PBE+D3(BJ) predicts that ZnMgSi2O6 (I222) (remark: doubtful: it includes the strain energy of another functional's geometry) has an energy of mixing from ZnSiO3 and MgSiO3 in the Ibam structure of -4.182 meV/atom.